Calculated properties

Formula & Symmetry & System & Theory & Density of states within about 0.4 eV of the Fermi level [states/eV per atom] \\
\hline
YGa$_3$ & C2/m, #12 & neutral Y on the Ga site (10-fold site), 36 atoms per supercell & PBEsol & 0.371 \\
Ca$_2$PtGe$_2$ & C2/m, #12 & neutral Pt vacancy, 30 atoms per supercell & rMS-RPBEl & 0.418 \\
Sr$_2$AgGa$_3$Ge$_4$ & C222, #21 & Zn atom occupying a Ge lattice site (site 1 of 3), 1-in-12 replacement & PBEsol & 0.300 \\
Ti2Ni-type Hf$_2$Rh & - & Sc atom occupying a Hf lattice site (6-fold site), 1-in-16 replacement & r2SCAN & 0.830 \\